When the P_i defect in RhSi (space group Pnma, no. 62) is calculated with LAK + defect scattering theory (remark: not checked against measurements; only the initial slope, as a whole at.% may add far less; a host atom left its site as it relaxed; may depend on the cell's size; may not be converged with the cell's size), the Tr(Δρ_0)/(3c) (c → 0) is 225 μΩ cm per at.%.

When interstitial F in Mo (space group Im-3m) is calculated with LAK + defect scattering theory, the Δρ_0/c in the dilute limit is 9.14 μΩ cm per at.%.

When the Pt_Co defect in CoSi (space group P2_13, no. 198) is calculated with r2SCAN + defect scattering theory (remark: not checked against measurements; only the initial slope, as a whole at.% may add far less; may not be converged with the cell's size), the Δρ_0/c in the dilute limit is 47.5 μΩ cm per at.%.

When interstitial B in W (space group Im-3m) is calculated with LAK + defect scattering theory (remark: spin-orbit coupling would change it), the Δρ_0/c in the dilute limit is 7.08 μΩ cm per at.%.

We ran LAK + defect scattering theory on the Al_Au defect in AuAl (space group P2_1/m, no. 11) (Au 2e site, nearest neighbor Al at 2.59 Å, β = 92°) (remark: not checked against measurements) and found that its Tr(Δρ_0)/(3c) (c → 0) is 7.13 μΩ cm per at.%.

When off-center N on W's site in W5Si3 (space group I4/mcm, no. 140) (W 4b site) is calculated with r2SCAN + defect scattering theory (remark: not checked against measurements; spin-orbit coupling would change it), the Tr(Δρ_0)/(3c) (c → 0) is 58.9 μΩ cm per at.%, the specific residual resistivity along the a axis (dilute limit) is 52.6 μΩ cm per at.% and the residual resistivity increase per at.% of defects along [001], dilute limit is 71.7 μΩ cm per at.%.

We ran LAK + defect scattering theory on the Cl_Si defect in TiSi2 (space group Fddd, no. 70) (cell axes in order of increasing length a, b, c) (remark: not checked against measurements) and found that its Tr(Δρ_0)/(3c) (c → 0) is 10.7 μΩ cm per at.%.

We ran RPBE + defect scattering theory on the Os_Al defect in Os2Al3 (space group I4/mmm, no. 139) (aluminum site, Wyckoff 2a) (remark: not checked against measurements) and found that its Tr(Δρ_0)/(3c) (c → 0) is 59.2 μΩ cm per at.%.